Simulation summary

Within transition-state theory with Eckart tunneling on PW6B95-D3(BJ)//ωB97X-D3(BJ), gas-phase ligand exchange between TaBr<sub>5</sub> and SiH<sub>2</sub>Cl<sub>2</sub> to form TaBr<sub>4</sub>Cl and SiH<sub>2</sub>BrCl (remark: not checked against measurements) is found to have a log10(k<sub>∞</sub>/cm³ molecule⁻¹ s⁻¹) at 100 °C of -23.4, a log10(k<sub>∞</sub>/cm³ molecule⁻¹ s⁻¹) at 200 °C of -21.6, a log10(k<sub>∞</sub>/cm³ molecule⁻¹ s⁻¹) at 300 °C of -20.5 and a log10(k<sub>∞</sub>/cm³ molecule⁻¹ s⁻¹) at 400 °C of -19.6.

Cd<sub>Si</sub> in beta-Si<sub>3</sub>N<sub>4</sub> (net magnetization 1 μB (q = +1), 2 μB (q = 0)) was studied in DFT-r2SCAN (remark: the spin is unsure; one charge would lose its carrier to a band), where its ΔQ (+1/0) equals 4.28 amu^½ Å and its max. atomic displacement, +1/0 equals 0.77 angstrom.